Simulation summary

Task: estimate the r²SCAN+rVV10 result for adsorbed ZrCl₄ on the Si₀.₅Ge₀.₅(100)-2×1 surface with singly Cl-terminated dimers (one Cl per dimer atom) (undissociated, 0.82 molecules/nm²) (remark: one random arrangement of the alloy).
Answer: shortest bond from adsorbate Zr to surface Cl 3.45 Å and largest change in Zr-Cl bond length on adsorption 0.013 Å

Q: What does RPBE-D3//r²SCAN+rVV10 give for SiH₂ adsorbate on a bare silicon (100) substrate, p(2×2) buckled-dimer surface (undissociated, 0.85 molecules/nm²) (remark: the same calculation in r2SCAN+rVV10 missed its lab check)?
A: The adsorption energy (negative if bound) is -3.19 eV.

Q: What does r²SCAN+rVV10 give for an unsupported 6-cation-layer HfO₂ (001) slab cleaved from the monoclinic P21/c phase (26 Å² surface cell, 1 O swapped for NH on each of the top and bottom faces) (remark: not checked against measurements; sensitive to the arrangement of H; the k-mesh can miss a band edge)?
A: The electron affinity (from the bulk band edge, mean of both faces) is 2.21 eV.

Task: estimate the PBEsol ΔSCF on r²SCAN+rVV10 geometries result for an N atom (bonded to 2 C and Si; one of 2 alike) of gaseous bis(dimethylamino)dimethylsilane (SiMe2(NMe2)2) (in the isolated-molecule limit).
Answer: core-level N 1s binding energy (from the vacuum level, calibrated to one measured line) 403.81 eV and core-level N 1s binding-energy shift (relative to N bonded to 3 H in gaseous NH3) -1.71 eV

Q: What does scalar-relativistic r²SCAN give for a pair of neutral He and S atoms in vacuum (unrestricted formalism, lowest electronic state obtained)?
A: The net number of unpaired spins (1.2 Å apart) is 0.00, the net number of unpaired spins (1.3 Å apart) is 0.00, the net number of unpaired spins (1.4 Å apart) is 0.00, the net number of unpaired spins (1.5 Å apart) is 0.00, the net number of unpaired spins (1.6 Å apart) is 0.00 and the net number of unpaired spins (1.8 Å apart) is 2.

Task: estimate the DFT-r2SCAN result for Fe (space group Im-3m) (in shear on (112) along [-1-11], other stresses relaxed) (remark: functionals differ widely for this metal).
Answer: true shear stress (at 1.4% shear strain) 0.68 GPa, true shear stress (at 3.5% shear strain) 1.62 GPa, true shear stress (at 7% shear strain) 2.65 GPa, true shear stress (at 10.5% shear strain) 3.28 GPa, true shear stress (at 14% shear strain) 4.03 GPa and true shear stress (at 17.5% shear strain) 4.46 GPa

Task: estimate the CCSD(T)//ωB97X-D3(BJ) result for the bimolecular gas-phase exchange VCl₄ + AlH₃ → VHCl₃ + AlH₂Cl (remark: not checked against measurements).
Answer: reaction enthalpy at 298 K -32.6 kJ/mol

Q: What does r²SCAN+rVV10 give for wurtzite AlN with 8.33% Ca and 8.33% Si on the cation sublattice ((0001) film, 0% biaxial strain, one Al₄₀Ca₄Si₄N₄₈ SQS)?
A: The volume per cation site is 21.50 Å³, the c/a ratio is 1.603, the mean internal parameter u is 0.3816 and the mean in-plane stress (positive if tensile) is 0.0 GPa.

Q: What does LAK on r²SCAN geometries give for an O atom (bonded to 3 In and 1 Ga; 3.02 Å from the defect) at interstitial H (charge +1; as a hydroxyl; nearest metals Zn at 2.5 Å, Ga at 2.6 Å, Zn at 2.6 Å, In at 2.6 Å and In at 2.8 Å) in amorphous InGaZnO₄ with a low mass density of 4.75 g cm⁻³ (remark: such values missed their lab check; a learned potential made the glass)?
A: The quadrupole coupling C_Q of ¹⁷O is -2.93 MHz.

Q: What does RPBE//rev-vdW-DF2 give for H–N bond cleavage in adsorbed NH on Mo(110), leaving H* and N* (remark: not checked against measurements)?
A: The reaction energy (each species adsorbed separately) is -0.20 eV.

Task: estimate the rev-vdW-DF2 result for CH₃CNCH₃* on Al/Ni-terminated NiAl(110).
Answer: net Bader charge on the adsorbate -0.89 e, work function change on adsorption (one adsorbate per 0.94 nm²) -0.91 eV and highest harmonic wavenumber of the adsorbate 3008 cm-1

Q: What does RPBE//rev-vdW-DF2 give for Al(CH₂CHCH₂)I* → AlI* + CH₂CHCH₂* on Al/Ir-terminated IrAl(110)?
A: The activation barrier from the adsorbed reactant is 0.40 eV.

Task: estimate the DFT-r2SCAN result for an O atom (bonded to 3 In and 1 Ga; 2.44 Å from the defect) at interstitial H (charge -1; as H on metal; nearest metals Zn at 1.7 Å, In at 1.8 Å, In at 2.4 Å, In at 3.1 Å and Zn at 3.6 Å) in a-In–Ga–Zn–O with cation ratio In:Ga:Zn = 2:1:2 (remark: not checked against measurements; a learned potential made the glass; usually not the lowest form at this charge; without the cell's charged background, about 0.2 eV higher per unit of positive charge; with the core hole its sign may differ).
Answer: initial-state O 1s binding-energy shift (relative to its element's mean in the defect-free film) 0.39 eV and initial-state O 1s binding-energy shift (relative to the same atom without the defect) -0.04 eV

Task: estimate the DFT-r2SCAN result for interstitial H at the coincidence interface of Al3Sc(111) with Si-terminated 3C-SiC(111) (1.16 nm² of interface per solute atom, surface cell ratio 4:13, relative rotation 13.9°, residual SiC strain 4.1% / 4.1%) (remark: not checked against measurements; an idealized interface, with no sites tried inside the SiC).
Answer: segregation energy from an interstitial site in bulk Al3Sc (negative if bound) (most stable site) -0.96 eV

Q: What does a collision-limit estimate on PBE0-D3(BJ) give for the gas-phase reaction Hf(NMe2)3(iPr-amd) → Hf(NMe2)3 + iPr-amd (iPr-amd: N,N'-diisopropylacetamidinato) (remark: not checked against measurements)?
A: The log10 of an upper bound on the high-pressure rate constant in s⁻¹ (200 °C) is -29.5, the log10 of an upper bound on the high-pressure rate constant in s⁻¹ (300 °C) is -20.6 and the log10 of an upper bound on the high-pressure rate constant in s⁻¹ (400 °C) is -14.4.

Task: estimate the B2GP-PLYP-D3(BJ)//ωB97X-D3(BJ) result for the gas-phase dissociative electron attachment e⁻ + AlMe(vinyl) → Al(vinyl) + CH3⁻ (remark: not checked against measurements).
Answer: thermochemical threshold energy at 0 K 1.89 eV

Q: What does DD-RSH-CAM give for the N interstitial (Nᵢ) in HfZrO₄ (space group P1̄) (atomically ordered alloy)?
A: The distance from the N atom to its nearest neighbour, O (charge +3) is 1.23 Å, the distance from the N atom to its nearest neighbour, O (charge +2) is 1.32 Å, the distance from the N atom to its nearest neighbour, O (charge +1) is 1.40 Å and the distance from the N atom to its nearest neighbour, O (charge -1) is 1.47 Å.

Q: What does r²SCAN+rVV10 give for one N2 molecule in amorphous phase of SiO₂ (static, min.-energy site, 1 cell, d(center–nearest atom) = 3.2 Å in pristine glass, min. contact d(N···O) = 3.16 Å) (remark: a learned potential made the glass)?
A: The Bader charge of the molecule is -0.01 e, the bond length in the molecule is 1.112 Å, the largest displacement of an atom of the glass is 0.01 Å and the strain energy of the glass is 0.00 eV.

Task: estimate the r²SCAN+rVV10 result for the reaction Hf-O + H2 → Hf-H + H-O of one molecule with one Hf-O bond in amorphous phase of HfSiO₄ (for a single typical 2.24 Å bond, target Hf 6-fold coordinated by O, leaving O attached to 1 Si and 2 Hf at 104° and 127° to the bond) (remark: not checked against measurements; a learned potential made the glass; the search is unsure in glasses with a metal).
Answer: energy of the molecule beside the bond before it reacts (relative to the free gas and the empty glass) -0.08 eV

Task: estimate the ωB97M-V/C-PCM//B3LYP-D4 with no outer waters result for the addition of neutral HF to [TeO(OH)₂(H₂O)] yielding [TeF(OH)₃(H₂O)] in aqueous medium (remark: not checked against measurements, and ωB97M-V/SMD's mean absolute error on binding constants is 8.1 log units).
Answer: log10 of the equilibrium constant at 25 °C 7.8

Task: estimate the RPBE on r²SCAN+rVV10 geometries result for single Mg atom on freestanding GaSe monolayer with one Se vacancy in the top Se layer (remark: not checked against measurements; a trap on the path costs more to leave; from below, a trap on the path costs more to leave; leaving the opening costs more).
Answer: barrier to pass through the sheet from where it lands (from above) 0.57 eV and barrier to pass through the sheet from where it lands (from below) 0.38 eV

Q: What does harmonic transition-state theory on rev-vdW-DF2 give for B–F bond cleavage in adsorbed BF on Ir(211), leaving B* and F* (remark: this method missed its lab check on barriers; the barrier may be too low, as DFT didn't follow the whole path)?
A: The log10 of the forward rate constant in s⁻¹ (200 °C) is -4.8, the log10 of the forward rate constant in s⁻¹ (300 °C) is -1.8, the log10 of the forward rate constant in s⁻¹ (400 °C) is 0.4 and the log10 of the backward rate constant in s⁻¹ (300 °C, per site at unit coverages) is 6.5.

Task: estimate the DFT-HSE06 result for a Hf atom (bonded to 8 O at 2.04 to 2.57 Å; 3.4 Å into the amorphous HfO2 from the interface) in a stack of a-HfO₂-coated a-InGa₃Zn₂O₈ (remark: one small model of the interface).
Answer: intrinsic-atomic-orbital (IAO) charge of Hf (ground state) 1.53 e

Q: What does optB88-vdW//rev-vdW-DF2 give for Rh(CH2CHCH2)(CH2CHCH) adsorbed on Al/Rh-terminated RhAl(110) (remark: the same calculation in rev-vdW-DF2 missed its lab check)?
A: The formation energy (against Rh(s), CH4(g) and H2(g)) is 5.04 eV.

Q: What does DFT-HSE06 give for the C–C complex (Cᵢ–Cᵢ) in diamond (C) (charge -1, spin 1/2, about C1 symmetry, nucleus: C with 4 C at 1.50 to 1.55 Å, 2.54 Å from the atom with the most spin)?
A: The principal ¹³C hyperfine value (smallest in size) is 25.6 MHz, the principal ¹³C hyperfine value (middle in size) is 27.8 MHz, the principal ¹³C hyperfine value (largest in size) is 34.5 MHz and the core-polarization part of the isotropic ¹³C hyperfine coupling is -2.28 MHz.

Task: estimate the rev-vdW-DF2 result for the ligand dissociation step Ru(hfac)(CO)(a) → Ru(CO)(a) + hfac(a) at the (0001) face of Ru (hfac: hexafluoroacetylacetonate) (remark: the saddle has no imaginary mode on a rigid slab).
Answer: Ru-O distance in the transition state (breaking bond) 2.64 Å, net Bader charge on the adsorbate in the transition state -1.38 e and zero-point correction to the forward barrier -0.01 eV

Q: What does rev-vdW-DF2//r²SCAN+rVV10 give for the reaction Al(HCOO)* + F* + HCOOH(g) → Al(HCOO)2* + HF(g) at a top Al atom (originally bonded to 3 O and 3 F) on surface-fluorinated α-Al₂O₃(0001), 15.3 F nm⁻² (lateral cell area of 1.37 nm²) (remark: not checked against measurements)?
A: The reaction energy of the ligand's uptake is 0.69 eV.

Q: What does r²SCAN+rVV10 give for a free-standing (101) film of 8 cation layers cut from polar orthorhombic (Pca21) ZrO2 (polar axis c, with 4 H2O taken up on each face per 37 Å² cell) (remark: not checked against measurements; it may have no barrier to the lower form; only metastable)?
A: The change from the bulk in the spacing between cation layers 7 and 8 (counted from the polarization's positive face) is 2.0 %.

Task: estimate the r²SCAN-D4//ωB97X-D3(BJ) result for gaseous OF (name: oxygen monofluoride) (remark: this method's mean absolute error is over its lab check's limit).
Answer: adiabatic electron affinity 2.01 eV

Task: estimate the HSE06 on r²SCAN geometries result for a single interstitial Rh atom in a-Al₂O₃ (total charge +1, EF halfway between the band edges, sample mean over cells with the metal at each cell's lowest-energy site) (remark: not checked against measurements; a learned potential made the glass).
Answer: solution energy (against a free Rh atom) -2.22 eV

Q: What does LC-ωPBE-D3(BJ)/SMD//B3LYP-D4 with no outer waters give for the aqueous conversion of [Fe(NH2OH)2(H2O)4]³⁺ (octahedral, sextet, ligand bound by 2 O on N, protonated at amine N ×2) to [Fe(NH2OH)2(H2O)5]³⁺ (capped octahedral, sextet, ligand bound by 2 O on N, protonated at amine N ×2) (balanced by liquid water; ligand, in any protonation state: hydroxylamine) (remark: not checked against measurements)?
A: The standard Gibbs energy change at 25 °C is 45.3 kJ/mol.

Q: What does DD-PBE0 on HSE06 geometries give for an Al-on-Si substitution (Al_Si) in beta-Si₃N₄ (charge 0, spin 1/2, about Cs symmetry, nucleus: Si with 4 N at 1.73 to 1.74 Å, 4.25 Å from the atom with the most spin, mean of 2 alike)?
A: The net spin on the atom (in its Voronoi cell) is 0.000 electrons.